{"compound": "intermetallic Fe2Co5", "space_group": "R-3m, no. 166", "method": "r2SCAN", "density [g/cm³]": 8.642, "mean distance to the nearest neighbour [Å]": 2.482, "lattice constant a [Å]": 2.501, "lattice constant c [Å]": 43.23, "mean distance from the Fe site to its 12 nearest neighbours [Å]": 2.536}
{"compound": "calcium scandium niobium oxide (Ca2ScNbO6)", "space_group": "Fm-3m, no. 225", "method": "HSE06", "density [g/cm³]": 4.079, "mean distance to the nearest neighbour [Å]": 2.137, "lattice constant a [Å]": 7.996, "mean distance from the Nb site to its 6 nearest neighbours [Å]": 1.953}